compound	space group	case	functional	remark	density of states within about 0.2 eV of the Fermi energy [states/eV per atom]
LiAuSn2	P-3m1	(10-10) surface, 3.8 Å film	DFT-r2SCAN	-	0.447
3R-niobium diselenide	R3m	atomically thin sheet, 2 monolayers	rev-vdW-DF2	-	0.881
Ni2Cu5	C2/m	(100) surface, 4.1 Å film	DFT-PBE	doubtful	0.822
indium bismuthide	-	(100) slab, thickness ≈ 12 Å	DFT-PBEsol	doubtful	0.537
Al3NiPt	P3m1	-	DFT-PBE	-	0.217
hexagonal close-packed yttrium (10-11) surface	-	d_slab = 8.2 Å	DFT-PBEsol	-	2.209
PbTaPCl	P3m1	atomically thin sheet, 1-layer-thick film	rSCAN	doubtful	0.331
Si2CGe (11-20) surface	P3m1	d_slab = 8.6 Å	PBE+D3(BJ)	-	0.178